Calculated properties

r2SCAN-D4//PBE0-D3(BJ) run on gas-phase reaction Hf(OtBu)4 + H2O → Hf(OH)(OtBu)3 + tBuOH (remark: not checked against measurements; the saddle lies below the separated products; the reactants first form a complex; the barrier from the reactants' complex may be much higher) finished: apparent enthalpy barrier of the single step at 298 K, relative to infinitely separated reactants = -20.0 kJ/mol
rev-vdW-DF2//r2SCAN+rVV10 run on EtI adsorbed on bare monoclinic WO3(001), coverage 0.92 per nm², intact (remark: not checked against measurements) finished: E_ads (negative for stable adsorption) = -0.69 eV
ωB97M-V//ωB97X-D3(BJ) run on anion dissociation (GeH₂Cl₂⁻ → GeHCl₂ + H⁻, gas phase) (remark: not checked against measurements) finished: 0 K dissociation energy = 3.60 eV
scalar-relativistic LDA run on an isolated pair of neutral Sn and Hg atoms, lowest electronic state found, classical scattering by the repulsive part of the potential, by centre-of-mass energy (remark: not checked against measurements) finished: momentum-transfer cross section at 100 eV = 5.80 Å², momentum-transfer cross section at 300 eV = 3.85 Å², momentum-transfer cross section at 1000 eV = 2.22 Å², momentum-transfer cross section at 3000 eV = 1.25 Å²
r2SCAN+rVV10 run on bare amorphous InGaZnO4, surface Zn atom (bonded to 3 O, and to C of the adsorbate; 1.7 Å below the adsorbate-free surface's top heavy atom) beside reacted AlMe3 (split into C2H6Al (on O and Zn) and CH3 (on In)), coverage 0.86 per nm² (remark: one small patch, and a learned potential made the glass; other products may be lower) finished: minimum bond distance r_min(Zn–O) = 1.94 Å, longest Zn–O bond length = 2.03 Å, Zn–C bond length to the adsorbate = 2.21 Å
HSE run on a Si dangling bond (backed by two C and one N) near the interface of nitrided SiO2 on 4H-SiC(11-20), 0.6 Å into the 4H-SiC from interface 1, total charge 0, reaction: Si• + HCl → Si-Cl + H (remark: one path at one site in one model; not checked against measurements) finished: relative energy of the transition state (zero: separated neutral dangling bond and HCl gas molecule) = 1.03 eV, reaction energy for infinitely separated reactants and products = 0.20 eV
optB88-vdW//r2SCAN+rVV10 run on wz-CoO(0001) with 5.7 bridging OH nm⁻², as a model of the native oxide on cobalt, inhibitor layer of (dimethylamino)trimethylsilane (bound by SiMe3(NMe2) + H* → SiC3H9* + C2H7N), 1.40 nm² cell (remark: r2SCAN+rVV10 missed its lab check on layers' densities and losses; this layer may not form; this method nearly closes the oxide's gap) finished: stepwise reaction energy per added molecule for a coverage increase from 0 to 0.7 molecules/nm² = -0.90 eV, stepwise reaction energy per added molecule for a coverage increase from 0.7 to 1.4 molecules/nm² = -0.89 eV, stepwise reaction energy per added molecule for a coverage increase from 1.4 to 2.1 molecules/nm² = -1.12 eV, stepwise reaction energy per added molecule for a coverage increase from 2.1 to 2.8 molecules/nm² = -1.27 eV, stepwise reaction energy per added molecule for a coverage increase from 2.8 to 3.6 molecules/nm² = 1.12 eV
PBEsol + Landauer transport run on Ti at the Σ3 (111) symmetric tilt boundary about [1-10] in bcc Mo, substituting for Mo, 5.82 solute atoms per nm² (remark: the same calculation in r2SCAN missed its lab check on pure metals' clean boundaries; the solute hardly binds there; the solute's site lies off the boundary plane; the functionals differ widely on the added resistance; may not be converged) finished: solute-induced increase in specific grain boundary resistance = 0.077 fΩ m², Sharvin-corrected specific resistance = 0.849 fΩ m², average probability of electron reflection = 51.5 %, areal Landauer conductance = 0.6063 ×10¹⁵ S/m²
rev-vdW-DF2 run on CH₂(ads) → CH(ads) + H(ads) on ε-TaN(10-11) (N termination) (remark: this method missed its lab check) finished: energy barrier for the surface reaction from the adsorbed initial state = 0.37 eV
r2SCAN+rVV10 run on β-Si₃N₄ (0001) facet functionalized with NH₂ at 6.0/nm² and NH at 6.0/nm², Cl atom (bonded to Zr) of intact adsorbed ZrCl4, coverage 0.67 per nm² finished: d_Cl-Zr = 2.36 Å, vertical offset Δz from the highest non-H atom of the pre-adsorption surface = 4.7 Å
r²SCAN run on non-crystalline In–Ga–Zn oxide with [In]:[Ga]:[Zn] = 2:3:1, In atom (neighbours O at 2.11, 2.11, 2.13, 2.21, 2.24 and 2.39 Å; nearest metal Ga at 2.87 Å; 4.83 Å from the defect) at an O vacancy (charge +1; the missing O was bonded to 2 In and 2 Ga; nearest metals In at 2.0 Å, In at 2.4 Å, Ga at 2.4 Å, Ga at 2.7 Å and Zn at 3.1 Å) (remark: a learned potential made the glass; it may ionize in a larger cell; this form is never the stable one in HSE06) finished: site-projected s spin magnetisation (PAW sphere) = 0.004 electrons, p component of the local spin magnetization in the PAW sphere = 0.000 electrons, atomic d spin population ρd within the PAW radius = 0.000 electrons
GGA-PBEsol run on Al_5 on single-layer WSe₂, lowest form found, unreacted with the surface (remark: the same calculation in r2SCAN+rVV10 missed its lab check) finished: binding energy per atom relative to isolated adatoms (positive = bound) = 1.01 eV, adatom detachment energy (one atom, final state an isolated adatom) = 1.36 eV, E/atom above the bulk metal = 1.56 eV, cohesive energy per atom of the adsorbed cluster, including its bonding to the surface, vs. free atoms (positive = bound) = 2.25 eV, energy to split into supported clusters of 3 and 2 atoms = 2.70 eV